Computed values

1. VSnAs2Cl2 (P2/m): r²SCAN magnetization M 0.24 Bohr magnetons per atom
2. SnCS4 (C2/m): r²SCAN (remark: doubtful: it includes the strain energy of another functional's geometry) E_f 0.11 eV/atom
3. RbAgCuBr4 (P4_2/mmc), +1% isotropic strain within the (100) plane: PBEsol atomic volume 34.7 Å^3/atom
4. zinc-blende indium phosphide (F-43m), uniaxially strained by -2% along [111]: WC CBM effective mass 0.05 m_e; vs experiment: unstrained InP (zincblende, F-43m): electron mass = 0.077 m_e (300 K)
5. ReMo3S8 (P-6m2): PBE+D3(BJ) magnetization M 0.02 Bohr magnetons per atom
6. Se (C2/m), at 6 GPa: r2SCAN+D3(BJ) (remark: doubtful: the k-mesh, or the interpolation on it, may be too coarse) density of states within about 0.2 eV of the Fermi energy 0.082 states/eV per atom
7. SnTiMoSe6 (P3m1): rev-vdW-DF2 ρ_calc 6.016 g/cm³, mean NN distance 2.614 Å, unit cell dimension a 3.590 Å, cell parameter along the c axis 18.20 Å, average of the 6 shortest interatomic distances from the Ti site 2.572 Å
8. rock-salt InN (Fm-3m): LDA polycrystalline shear modulus in the Voigt-Reuss-Hill approximation 109.4 GPa, VRH-averaged elastic modulus E 274.3 GPa, elastic stiffness c11 304.6 GPa, elastic stiffness c12 125.4 GPa, elastic stiffness c44 125.1 GPa, polycrystalline Poisson's ratio ν (Hill average) 0.253
9. CoPtPAs (Pmm2): r²SCAN atomic volume 14.7 Å^3/atom
10. SnSSe, freestanding sheet: LDA lowest zone-centre optic mode frequency (negative when imaginary) 136.7 cm⁻¹
11. RuCuAl2 (P4/mmm), -1% biaxial strain in the (100) plane: PET-OMat-S (machine-learned potential) strain energy 2.120 meV atom⁻¹, average in-plane normal stress (+ tensile, − compressive) -2.568 GPa
12. Ni3Hg2Ga (P4/mmm), uniaxially strained by +1.5% along [110]: PBE avg. transverse strain ε_T -0.557 %